Computed values

| Crystal | Symmetry | Method | net magnetization [μB/atom] |
|---|---|---|---|
| ReCoCuPb | F-43m | GGA-PBEsol | 0.61 |